DFT results

ErAlSi2 (P-3m1) / r²SCAN / magnetization M 0.7 Bohr magnetons per atom
Zn2Si2P3Sb (C2), on the lattice of Zn2Si2As3Sb / GGA-PBEsol / calculated direct band gap 0.796 eV
Au (I4/mmm) / GGA-PBEsol / calculated band gap Eg 0.0 eV; vs expt.: Au (Fm-3m): band gap = 0 eV (a metal, no gap)
As4Se3 (R-3m) / LDA (remark: doubtful: it relaxed to a cell whose proportions differ from the given one's by over 8%) / cell volume per atom 22 Å^3/atom
beta-Al2TiO5 (Cmcm) / r²SCAN / hole eff. mass (directional harmonic avg.) 1.053 m0
Co3CuAl4 (P3m1) / r²SCAN+rVV10 / transverse elastic wave velocity in the polycrystal 3.079 km/s / θD from the mean sound velocity 437.6 K
Mg3Zn5S6Se2 (P3m1), on the lattice of Cd3Zn5S6Se2 / HSE / calculated band gap Eg 2.6 eV
CsHTe (P2_1/m) / HSE / average first-shell bond length around the Te site 1.665 Å